Computed values

[LAK on r2SCAN geometries] amorphous 3:1:1 indium-gallium-zinc oxide, Zn atom (bonded to 4 O; 2.45 Å from the defect) at interstitial H (charge +1; as a hydroxyl; nearest metals Zn at 2.4 Å, Zn at 2.4 Å, In at 2.6 Å, Zn at 2.8 Å and Zn at 2.9 Å) (remark: such values missed their lab check; a learned potential made the glass): ⁶⁷Zn quadrupolar coupling constant C_Q = 25.3 MHz
[LAK + Boltzmann transport with a constant mean free path] La7Ni16 intermetallic (I-42m, tetragonal), r²SCAN geometry (remark: not checked against measurements): Δρ⊥/ρ0 (orbital, averaged over three axes, Bλ = 100 T·nm) = 3.9 %, Δρ⊥/ρ0 (orbital, averaged over three axes, Bλ = 1000 T·nm) = 97 %, longitudinal orbital MR (three-axis average, field × mean free path = 100 T nm) = 2.0 %, longitudinal orbital MR (three-axis average, field × mean free path = 1000 T nm) = 37 %
[rev-vdW-DF2] hydroxylated monoclinic HfO2(-111), with 2.3 terminal OH and 2.3 bridging OH per nm², band of the bend of OH bonded to two Hf (the highest in wavenumber of 5 such; one mode per cell) at the reacting site before the step O-H* + O-HfCl3* → (O)2HfCl2* + HCl (earlier: HfCl4 binds at O-H and loses Cl as HCl), 1.3 nm² cell (remark: such values missed their lab check in r2SCAN+rVV10): wave number (harmonic) = 1081 cm-1
[rev-vdW-DF2] the reaction C6H6* → cyclo[CCHCHCHCHCH]* + H* on Si-terminated tetragonal WSi2(112) (remark: this method missed its lab check): forward barrier Ea,fwd, referenced to the adsorbed reactant = 1.36 eV, apparent activation energy relative to the gas-phase reactant = 0.37 eV
[scalar-relativistic r2SCAN] free pair of neutral nickel and krypton atoms, lowest-lying state found, unrestricted orbitals: 2M_S at R = 0.6 Å = 0.00, 2M_S at R = 0.7 Å = 2, 2M_S at R = 0.8 Å = 0.00, 2M_S at R = 0.9 Å = 0.00, 2M_S at R = 1 Å = 0.00, 2M_S at R = 1.1 Å = 0.00
[RPBE on r2SCAN+rVV10 geometries] 1H-WS2 monolayer, free-standing, with one top-side S point vacancy and one Co atom (remark: not checked against measurements): penetration barrier from above, relative to the landing site = 4.20 eV, energy barrier for penetration through the sheet from below, measured from the landing site = 2.96 eV
[harmonic transition-state theory on RPBE//rev-vdW-DF2] reaction Cu(hfac)2* → Cu(hfac)* + hfac* on Al-terminated θ-CuAl2(001) precovered with 0.5 hfac per nm², 1.83 nm² cell, hfac: hexafluoroacetylacetonate (remark: the surface itself rearranges; no saddle was found on the path; may be too fast, as any rise to the separated fragments isn't counted): log10 of the probability of reaction per impinging gas molecule at 300 °C, provided the layer does not block it = 0.0
[r2SCAN-D4//ωB97X-D3(BJ)] gas-phase dissociative electron attachment e⁻ + Sn(dmamp)2 → Sn(dmamp)⁻ (rearranged) + dmamp, dmamp: 1-dimethylamino-2-methyl-2-propoxo (remark: not checked against measurements): thermodynamic threshold energy at 0 K = 3.10 eV
[rev-vdW-DF2] amorphous SiO2 with 4.1 OH/nm², band of the rock of CH3 bonded to C (mixed with the skeletal bend at N bonded to two C and Hf; skeletal bend at Hf bonded to three N and O; the 3rd highest in wavenumber of 3 such; one mode per cell) at the reacting site before the step O-H* + O-Hf(NEtMe)3* → (O)2Hf(NEtMe)2* + HNEtMe (earlier: Hf(NEtMe)4 binds at O-H and loses NEtMe as HNEtMe), in-plane cell area of 1.5 nm² (remark: not checked against measurements; one small patch, and a learned potential made the glass): IR intensity per cell from the dynamic dipole normal to the surface = 1.7 km/mol
[PBE0-D3(BJ)] gaseous Fe(dmae)3, dmae: 2-dimethylaminoethoxo: energy of the quartet relative to the sextet = 58.9 kJ/mol
[r2SCAN+rVV10] free-standing (111) slab of cubic (Fm-3m) ZrO2 with 5 cation layers, at -3% biaxial strain, bare, held to its symmetry (remark: not checked against measurements; keeps its phase only while its symmetry is held; the k-mesh can miss a band edge): mean IE of the two faces = 7.52 eV, electron affinity E_vac − EC (avg. of both sides) = 3.37 eV, theoretical electronic band gap (counting any surface states) = 4.15 eV
[r2SCAN + transition-state theory with r2SCAN vibrations] Rh2Si (rhodium silicide) (Pnma, orthorhombic), Si-rich by 0.2 at.% (remark: this method missed its lab check on diffusion in compounds; a lower path may exist): Arrhenius activation energy of the b-axis net-transport diffusion coefficient (not the tracer one) of Si at 300 °C = 1.25 eV, log₁₀(Db / cm² s⁻¹) for net Si transport at 100 °C (non-tracer) = -23.5, log₁₀(Db / cm² s⁻¹) for net Si transport at 300 °C (non-tracer) = -17.6, log₁₀(Db / cm² s⁻¹) for net Si transport at 400 °C (non-tracer) = -16.0, pre-exponential D0 for net mass transport of Si along [010], non-tracer = 3e-07 cm²/s, activation volume for net-transport (non-tracer) diffusion of Si along the b axis = 0.80 atomic volumes
[PBE0-D3(BJ)//ωB97X-D3(BJ)] the gas-phase dissociative electron attachment e⁻ + WHF → WH⁻ + F (remark: not checked against measurements): thermodynamic threshold energy at 0 K = 4.74 eV
[HSE06 on r2SCAN geometries] amorphous indium-gallium oxide (2:1 In:Ga), In atom (bonded to 6 O; 3.49 Å from the defect) at interstitial H (charge +1; as a hydroxyl; nearest metals Ga at 2.5 Å, Ga at 2.6 Å, Ga at 2.6 Å, In at 2.8 Å and In at 2.9 Å) (remark: such values missed their lab check, which had only other elements; a learned potential made the glass): ¹¹⁵In quadrupolar coupling constant C_Q = -164 MHz
[ωB97M-V//ωB97X-D3(BJ)] gas-phase dissociative ionization e⁻ + YCl2(OEt) → YCl2⁺ + OEt + 2 e⁻ (remark: not checked against measurements; a structure keeps a stray imaginary mode): thermodynamic threshold energy at 0 K = 11.60 eV
[DFT-r2SCAN] amorphous In-Ga-Zn oxide (In:Ga:Zn = 2:1:3), In atom (bonded to 5 O; to 6 O without the defect; 3.77 Å from the defect) at an O vacancy holding one H (charge -1; as H on metal; the missing O was bonded to 1 In and 2 Zn; nearest metals Zn at 1.9 Å, Zn at 2.2 Å, In at 2.4 Å, In at 2.8 Å and Zn at 3.1 Å) (remark: not checked against measurements; a learned potential made the glass; it may ionize in a larger cell; metals trap two of the electrons, and in HSE06 such forms are almost never as stable as charge +1; without the cell's charged background, about 0.2 eV higher per unit of positive charge; with the core hole its sign may differ): initial-state In 1s binding energy relative to the average for indium in the defect-free film = 0.27 eV, initial-state contribution to the In 1s binding energy shift, referenced to the same atom with no defect present = 0.45 eV
[ωB97M-V//ωB97X-D3(BJ)] gas-phase dissociative ionization e⁻ + B(CH2SiMe3)Cl2 → BCl2⁺ + CH2SiMe3 + 2 e⁻ (remark: not checked against measurements): thermodynamic threshold energy at 0 K = 11.95 eV
[scalar-relativistic MP2] free pair of neutral helium and neon atoms, zero of energy at infinitely separated atoms, lowest electronic state obtained (remark: the same calculation in r2SCAN missed its lab check on noble gases' repulsion below 80 eV): interaction potential at an internuclear distance of 1.2 Å = 4.499 eV, interaction potential at an internuclear distance of 1.3 Å = 2.930 eV, interaction potential at an internuclear distance of 1.4 Å = 1.899 eV, interaction potential at an internuclear distance of 1.5 Å = 1.226 eV, interaction potential at an internuclear distance of 1.6 Å = 0.788 eV, interaction potential at an internuclear distance of 1.8 Å = 0.320 eV
[r2SCAN+rVV10] Ge(111):H, band of the rock of AsH2 bonded to Ge (one mode per cell) at the reacting site after the step AsH3(g) + H* → AsH2* + H2(g) (at a surface Ge atom), in-plane cell area of 1.2 nm² (remark: the product may have lower forms): wave number (harmonic) = 616 cm-1, harmonic frequency with H replaced by D = 441 cm-1
[rev-vdW-DF2] CH2CCH2(ads) on NiSi2(111) with Si termination: shortest C–Si bond length between adsorbate and surface = 1.92 angstrom, shortest C–Ni bond length between adsorbate and surface = 2.10 angstrom, intramolecular C–H bond length of the adsorbed species = 1.10 angstrom, C-C bond length of the adsorbed species = 1.51 angstrom
[CCSD(T)//ωB97X-D3(BJ)] electron-induced loss of a singly charged oxygen cation from gas-phase TiOCl leaving neutral TiCl and 2 free electrons (remark: not checked against measurements; a large triples correction): thermodynamic threshold energy at 0 K = 20.72 eV
[scalar-relativistic PBE0] free pair of neutral beryllium and ruthenium atoms, zero of energy at infinitely separated atoms, lowest electronic state obtained (remark: not checked against measurements): interaction potential at an internuclear distance of 0.125 Å = 8156.9 eV, interaction potential at an internuclear distance of 0.15 Å = 5898.6 eV, interaction potential at an internuclear distance of 0.2 Å = 3460.2 eV, interaction potential at an internuclear distance of 0.25 Å = 2243.6 eV, interaction potential at an internuclear distance of 0.3 Å = 1509.3 eV, interaction potential at an internuclear distance of 0.35 Å = 1034.2 eV
[ωB97M-V//r2SCAN+rVV10] otherwise hydrogen-terminated Si(001) 2x1 surface, reaction SiH2CH3* → SiH* + CH4(g) (elimination from an adsorbed fragment; the group's CH3 leaves with one of its own H atoms) at the two atoms of one dimer (Ge-SiH2CH3 and Ge-H), A = 2.36 nm² per surface cell (remark: not checked against measurements): ΔE‡ = 2.96 eV, reverse barrier height with respect to the products in their adsorbed state = 1.26 eV
[DFT-r2SCAN] Si2N2O (Cmc21), N on O's site next to a vacancy of O, charge -1, Cs symmetry, local vibrational mode: the highest of 2, an asymmetric Si-N-Si stretch (remark: its lab check passed, but had no case like this; the structure may be metastable in r2SCAN): wave number within the harmonic approximation = 1297 cm-1, harmonic wavenumber after ¹⁴N → ¹⁵N isotopic substitution at the defect N atom = 1264 cm-1